Compound & Case & Functional & Remark & Smallest bonded S–F distance [Å] & Largest bonded S–F distance [Å] & Distance from S to the nearest surface N atom [Å] & Longest S–N bond length to the surface [Å] & Vertical distance above the highest heavy atom of the adsorbate-free surface [Å] \\
\hline
bare (0001) β-Si$_3$N$_4$ & S atom (in F2S; bonded to 2 F, and to 2 N of the surface) of reacted SF6 (split into F2S (on N) and 4 × F (on Si)), coverage = 0.67/nm2 & r2SCAN+rVV10 & the surface is metastable, as it has a lower form; other products may be lower & 1.54 & 1.57 & 1.47 & 1.49 & 1.0 \\